rutile SnO2, tin-site gold, total magnetic moment 0 μB for q = +1 and 1 μB for q = 0 by HSE06 (remark: such values missed their lab check) -> E_rel (q = +1, from the q = 0 geometry) 1.14 eV, electron–phonon coupling strength (Huang–Rhys factor) in charge state +1, from the geometry of charge state 0 20, effective phonon energy ħΩ in charge state +1, along the +1/0 configuration coordinate 54 meV, E_rel (q = 0, from the q = +1 geometry) 1.16 eV, electron–phonon coupling strength (Huang–Rhys factor) in charge state 0, from the geometry of charge state +1 23, effective phonon energy ħΩ in charge state 0, along the +1/0 configuration coordinate 46 meV